## triclinic Ni$_3$Cu$_2$Al$_3$ (#2)
r²SCAN results
mean Bader basin volume (Ni): 15.5 Å³
mean Bader basin volume (Cu): 14.6 Å³
mean Bader basin volume (Al): 6.3 Å³

## orthorhombic Ru$_5$RhAl$_6$ (#65)
r²SCAN results
electrons per atom (filled shells, Ru 4d): 7.6
band centre from the Fermi level (filled shells, Ru 4d): -2.10 eV
electrons per atom (filled shells, Rh 4d): 8.5
band centre from the Fermi level (filled shells, Rh 4d): -2.75 eV
electrons per atom (filled shells, Al 3p): 2.0
band centre from the Fermi level (filled shells, Al 3p): -3.74 eV

## rhombohedral Mg$_3$Pd$_4$As (#166)
r²SCAN results
nearest neighbours (Pd–As): 2.68 Å
nearest neighbours (Mg–Pd): 2.71 Å

## monoclinic Sr$_2$ZnGa (#11)
r²SCAN results
absorption of a small sphere in water (400 to 700 nm): 32 μm²/μm³
absorption of a small sphere in water (700 to 1350 nm): 7.9 μm²/μm³

## orthorhombic Ag$_{14}$ZnSi (#38)
r²SCAN results
resistivity times mean free path along worst axis: 14.9 ×10⁻¹⁶ Ω m²

## orthorhombic ScZrAl$_2$ (#51)
r²SCAN results
mean Bader basin volume (Sc): 12.9 Å³
mean Bader basin volume (Zr): 17.7 Å³
mean Bader basin volume (Al): 23.4 Å³

## orthorhombic Ti$_3$Nb$_2$Rh (#65)
r²SCAN results
plasma frequency: 3.98 eV
rms Fermi velocity: 3.07 ×10⁵ m/s
resistivity times mean free path: 10.3 ×10⁻¹⁶ Ω m²
lowest plasma frequency: 3.78 eV
highest plasma frequency: 4.09 eV
resistivity times mean free path along best axis: 9.57 ×10⁻¹⁶ Ω m²

## rhombohedral Hf$_3$VZn$_8$ (#160)
r²SCAN results
formation energy: -0.3 eV per atom

## tetragonal FeNi$_2$CuN (#123)
r²SCAN results
field gradient Vzz (Cu): -0.66 ×10²¹ V/m²
field gradient's asymmetry (Cu): 0.00
quadrupole coupling size (Cu): 3.51 MHz
highest NQR line (Cu): 1.76 MHz
field gradient Vzz (N): -0.81 ×10²¹ V/m²
field gradient's asymmetry (N): 0.00

## triclinic K$_2$TlRuCl$_6$ (#2)
r²SCAN+rVV10 results
nearest neighbours (Ru–Cl): 2.34 Å
nearest neighbours (Tl–Cl): 3.01 Å
nearest neighbours (K–Cl): 3.13 Å

## monoclinic Sc(O$_2$)(PO$_4$) (#14)
r²SCAN results
electrons per atom (filled shells, Sc 3d): 1.2
band centre from the valence band top (filled shells, Sc 3d): -2.94 eV
electrons per atom (filled shells, P 3p): 1.0
band centre from the valence band top (filled shells, P 3p): -4.72 eV
electrons per atom (filled shells, O 2p): 4.6
band centre from the valence band top (filled shells, O 2p): -2.93 eV

## YCo6Si6 (P6/mmm)
r²SCAN results
interband ε2 (0.5 eV): 57
interband ε2 (0.75 eV): 28
interband ε2 (1 eV): 21
interband ε2 (1.25 eV): 21
interband ε2 (1.5 eV): 27
interband ε2 (2 eV): 9.2

## delafossite AgScO2 (R-3m)
r²SCAN + spin-orbit coupling results
valence spin splitting: 0.00 meV
valence spin splitting coefficient α: 0.00 eV Å
conduction spin splitting: 0.00 meV
conduction spin splitting coefficient α: 0.00 eV Å

## orthorhombic Ti$_6$MnIr$_5$ (#65)
r²SCAN results
mean Bader basin volume (Ti): 9.0 Å³
mean Bader basin volume (Mn): 14.4 Å³
mean Bader basin volume (Ir): 21.3 Å³

## hexagonal Sc$_4$InSnC$_2$ (#187)
r²SCAN results
wavelength (dip in reflectance): 400 nm
reflectance (dip in reflectance): 37 %

## CsGaH (C2/m)
r²SCAN+rVV10 results
nearest neighbours (Ga–H): 1.64 Å
nearest neighbours (Cs–H): 3.10 Å